Compound & Symmetry & Functional & Result \\
\hline
RhCa3N3 & P6_3/m, No. 176 & r²SCAN & average Bader volume of Ca 13.2 Å³; average Bader volume of Rh 20.2 Å³; average Bader volume of N 17.9 Å³ \\
ReLi2H9 & Cm, No. 8 & r²SCAN & average Bader volume of Li 3.9 Å³; average Bader volume of Re 13.5 Å³; average Bader volume of H 8.5 Å³ \\
BiAg2GeS4 & Pmn2_1, No. 31 & r²SCAN+rVV10 & average Bader volume of Ag 21.1 Å³; average Bader volume of Bi 28.2 Å³; average Bader volume of Ge 13.3 Å³; average Bader volume of S 25.4 Å³ \\
C13H15ClMoO3 & P-1, No. 2 & r²SCAN+rVV10 & average Bader volume of Mo 12.9 Å³; average Bader volume of H 6.6 Å³; average Bader volume of C 9.6 Å³; average Bader volume of O 19.8 Å³; average Bader volume of Cl 30.6 Å³ \\
PdIr2Ti3 & P4/mmm, No. 123 & r²SCAN & average Bader volume of Ti 9.6 Å³; average Bader volume of Ir 20.8 Å³; average Bader volume of Pd 20.5 Å³ \\
Pd4CaSb2 & P4_2/mnm, No. 136 & r²SCAN & average Bader volume of Ca 14.2 Å³; average Bader volume of Pd 18.9 Å³; average Bader volume of Sb 23.4 Å³ \\
C21H12OS2 & P2/c, No. 13 & r²SCAN+rVV10 & average Bader volume of C 10.6 Å³; average Bader volume of H 6.7 Å³; average Bader volume of O 16.6 Å³; average Bader volume of S 22.8 Å³ \\
Mg2Sc & P6/mmm, No. 191 & r²SCAN & average Bader volume of Sc 24.4 Å³; average Bader volume of Mg 16.9 Å³ \\
IrSbAs & P2_1/c, No. 14 & r²SCAN & average Bader volume of Ir 19.8 Å³; average Bader volume of Sb 21.4 Å³; average Bader volume of As 18.6 Å³ \\
VCoKS3 & P2_1/m, No. 11 & r²SCAN & average Bader volume of K 20.5 Å³; average Bader volume of Co 11.2 Å³; average Bader volume of V 9.3 Å³; average Bader volume of S 26.0 Å³ \\
CaSr2Ba3Te6 & C2/m, No. 12 & r²SCAN+rVV10 & average Bader volume of Ba 29.2 Å³; average Bader volume of Sr 20.8 Å³; average Bader volume of Ca 15.8 Å³; average Bader volume of Te 54.1 Å³ \\
Mg3AlSn2 & Cmmm & r²SCAN & average Bader volume of Mg 7.5 Å³; average Bader volume of Al 28.9 Å³; average Bader volume of Sn 39.6 Å³ \\
La2YGe2 & P4/mbm & r²SCAN & average Bader volume of La 24.5 Å³; average Bader volume of Y 24.0 Å³; average Bader volume of Ge 33.7 Å³ \\
Ba3PtO6 & C2/m & r²SCAN & average Bader volume of Ba 23.8 Å³; average Bader volume of Pt 11.1 Å³; average Bader volume of O 14.4 Å³ \\
Sn2Ni & P-1, No. 2 & r²SCAN & average Bader volume of Ni 14.1 Å³; average Bader volume of Sn 23.5 Å³ \\
BaV2O10As2 & Cc, No. 9 & r²SCAN+U & average Bader volume of Ba 24.6 Å³; average Bader volume of V 7.5 Å³; average Bader volume of As 7.5 Å³; average Bader volume of O 14.2 Å³ \\
RuAg2F6 & P4/mnc, No. 128 & r²SCAN & average Bader volume of Ag 19.7 Å³; average Bader volume of Ru 10.2 Å³; average Bader volume of F 13.6 Å³ \\
MgTeO3·6H2O & R3, No. 146 & r²SCAN+rVV10 & average Bader volume of Mg 4.7 Å³; average Bader volume of H 1.6 Å³; average Bader volume of Te 21.6 Å³; average Bader volume of O 17.4 Å³ \\
Pb2SbBr & R-3m, No. 166 & r²SCAN+rVV10 & average Bader volume of Pb 29.3 Å³; average Bader volume of Sb 37.8 Å³; average Bader volume of Br 35.9 Å³ \\
SnCuLa2S5 & Cmc2_1, No. 36 & r²SCAN & average Bader volume of La 20.5 Å³; average Bader volume of Cu 13.1 Å³; average Bader volume of Sn 18.3 Å³; average Bader volume of S 25.0 Å³ \\
IrRhSrSi2 & I-4m2, No. 119 & r²SCAN & average Bader volume of Sr 16.9 Å³; average Bader volume of Rh 19.4 Å³; average Bader volume of Ir 23.4 Å³; average Bader volume of Si 14.9 Å³ \\
BiSn2In8 & C2/m, No. 12 & r²SCAN & average Bader volume of In 26.8 Å³; average Bader volume of Sn 28.6 Å³; average Bader volume of Bi 34.7 Å³ \\
Cs2Ba2C3O9 & I2_13, No. 199 & r²SCAN & average Bader volume of Cs 34.8 Å³; average Bader volume of Ba 24.6 Å³; average Bader volume of C 3.1 Å³; average Bader volume of O 16.7 Å³ \\
Ir3Rh & Cmmm, No. 65 & r²SCAN & average Bader volume of Rh 12.8 Å³; average Bader volume of Ir 14.5 Å³ \\